Calculated properties

At the DFT-r2SCAN level, an O vacancy with one H 4.1 Å away (charge 0; as H on metal; the missing O was bonded to 2 In, 1 Ga and 1 Zn; the metals nearest to the vacant site are In at 1.9 Å, In at 2.1 Å, Zn at 2.2 Å, Ga at 3.3 Å and Ga at 3.4 Å) in amorphous InGaZnO4 (remark: not checked against measurements; a learned potential made the glass; it may ionize in a larger cell; this form is never the stable one in HSE06) shows a standard deviation of the whole ESR pattern from In, Ga and H hyperfine splittings of 369.3 mT, a standard deviation of the whole ESR pattern from In, Ga and H hyperfine splittings (without the nucleus that adds most) of 45.4 mT and a participation ratio of the spin (as a share of a cell of about 170 atoms) of 0.047.